First-principles data

When Sc3MoN4 (P2/c) is calculated with mBEEF, the mean density of states in a window of roughly ±0.4 eV centred on EF is 0.184 states/eV per atom.

When a neutral O vacancy (site 6 of 8) in TiHf2NbO8 (Pmm2) (24-atom cell) is calculated with PBEsol+DMFT, the highest long-lived on-site d-electron moment in the paramagnetic (PM) phase is 0.127 μB and the instantaneous d-shell moment (maximum over sites) is 1.428 μB.